theta-aluminium oxide (C2/m), Co interstitial migration, path: the lowest for long-range travel along one line, charge 0
functional: PBEsol
remark: not checked against measurements
diffusion energy barrier: 0.07 eV